Calculated properties

1. NiSi2 [Fm-3m], randomly placed Pt atoms on Ni sites, 12.1 per 100 lattice sites, or 36% of the Ni sites: r²SCAN on PBEsol geometries density of states at the Fermi level 0.25 states/(eV atom)
2. amorphous solid Ru$_{48}$Al$_{12}$C$_{40}$, rapidly cooled from the liquid state: LDA on PBEsol geometries (remark: some light atoms bonded to each other; a learned potential made the glass) density of states at the Fermi level 0.47 states/(eV atom)
3. wolfram [Im-3m, No. 229], random distribution of S on the W sublattice, concentration of 6.0 per 100 host sites: r²SCAN on PBEsol geometries (remark: not fully relaxed) density of states at the Fermi level 0.43 states/(eV atom)
4. amorphous solid Mo$_{72}$Si$_{18}$N$_{10}$, rapidly cooled from the liquid state: r²SCAN on PBEsol geometries (remark: a learned potential made the glass) density of states at the Fermi level 0.63 states/(eV atom)
5. Mo3Al [Pm-3n], free-standing 0.97 nm diameter [100] nanowire, 24 atoms per repeat, as Al6Mo18: r2SCAN (remark: magnetic here, unlike the bulk, perhaps spuriously; functionals differ widely on its moments) density of states at the Fermi level 0.586 states/(eV atom)
6. tantalum(IV) carbide [Fm-3m, No. 225], free-standing (100) slab, 1.79 nm thick,, thickness of 8 atomic planes: PBEsol + non-self-consistent spin-orbit coupling on rescaled r²SCAN geometries density of states at the Fermi level 0.329 states/(eV atom)
7. copper dialuminide [I4/mcm, No. 140], random distribution of Mo on the Al sublattice, 4% of Al sites, equivalent to 2.9 per 100 total lattice sites: r²SCAN on PBEsol geometries density of states at the Fermi level 0.34 states/(eV atom)
8. Al3 Pd2 [P-3m1, No. 164], free-standing [10-10] NW (diameter 0.64 nm), Al$_9$Pd$_6$ per period, 15 atoms in total: r2SCAN (remark: partly reconstructed from the ideal cut) density of states at the Fermi level 0.477 states/(eV atom)
9. Al1 Cu3 [Pmmn, No. 59], free-standing (001) slab, 0.89 nm thick,, Al/Cu termination on both sides with the cut 0.77 Å above the next Cu layer, 8 atomic layers, axes chosen so that a is shorter than b: RPBE on rescaled r²SCAN geometries density of states at the Fermi level 0.298 states/(eV atom)
10. moly disilicide [I4/mmm, No. 139], free-standing (101) slab, 1.19 nm thick,, 12-atomic-layer slab, Si-terminated on both sides, unrelaxed spacing of 0.99 Å to the subsurface Mo layer, ordered H adlayer of 7.4 atoms/nm² on the top surface: r2SCAN density of states at the Fermi energy per conductor atom 0.305 states/(eV atom)
11. molybdenum [Im-3m, No. 229], random distribution of Sb on the Mo sublattice, concentration of 12.0 per 100 host sites: r²SCAN on PBEsol geometries density of states at the Fermi level 0.53 states/(eV atom)
12. aluminium [Fm-3m, No. 225], random distribution of Ni on the Al sublattice, concentration of 12.0 per 100 host sites: r²SCAN on PBEsol geometries density of states at the Fermi level 0.38 states/(eV atom)